Calculated properties

α-cristobalite SiO2(101) with 4.9 Q³ silanols/nm², Hf atom (in C4H11HfO2; bonded to H and 2 O, and to 2 O of the surface) of the adsorbed product of the step O-Hf(OEt)3* → O-HfH(OEt)2* + MeCH=O (earlier: Hf(OEt)4 monomer binds at O-H and loses OEt as EtOH), coverage = 0.61/nm2; r2SCAN+rVV10 (remark: the product may have lower forms); Hf–H bond length 1.87 Å; smallest bond length d(Hf–O) 1.89 Å; maximum Hf–O bond length 1.97 Å; minimum adsorbate–substrate bond length d(Hf–O) 1.96 Å; Hf-O bond length to surface (max) 2.39 Å; vertical offset Δz from the highest non-H atom of the pre-adsorption surface 1.3 Å